Computed values

crystal & symmetry & case & method & volume [Å³/atom] \\
\hline
Ga$_{4}$AlSb$_{5}$ & I$\bar{4}$m2, tetragonal & - & AM05 & 28.9 \\
Cu2MoBr6 & R-3 & -1.2% biaxial strain in the (0001) plane & r2SCAN+D3(BJ) & 25.2 \\